DFT results

| formula | symmetry | system | functional | remark | maximum site-projected spin moment [μ_B] |
|---|---|---|---|---|---|
| Rh5Co2Zn5C3 | Pmma | - | DFT (PBE) | - | 0.000 |
| orthorhombic Br2HfMnO2 | Cmm2, no. 35 | - | vdW-DF-cx | - | 4.392 |
| tetragonal cesium iron manganese oxide Cs5Fe2MnO6 | I-42d, no. 122 | - | PBE+U | - | 4.320 |
| In2MnSnTe4 | I-42m | +1.6% biaxial strain in the (001) plane, other dimensions held | DFT-LDA | - | 3.967 |
| tetragonal potassium cobalt oxide K6Co2O5 | P42/mnm, no. 136 | - | PBE+U | - | 2.520 |
| monoclinic rubidium manganese iron fluoride RbMnFeF6 | C2/c, no. 15 | - | PBE+U | - | 4.660 |
| monoclinic Cl2InP2V | Pm, no. 6 | biaxial ε∥ = +0.5%, (100) plane | DFT-LDA | - | 2.101 |
| monoclinic F5Mn3O | C2/m, no. 12 | - | PBE+U | - | 4.690 |
| hetaerolite (zinc manganite) | - | uniaxial strain ε = +2.4% along [001] | DFT-LDA | not the ground state | 3.367 |
| K2NiO2 | I4/mmm | -1.2% biaxial strain in the (001) plane | TASK | - | 1.431 |
| orthorhombic sodium iron fluoride Na2Fe2F7 | Imm2, no. 44 | - | PBE+U | - | 4.420 |
| NiCl2 | - | sheet, on the lattice of ZnCl2 | DFT (PBEsol) | - | 1.457 |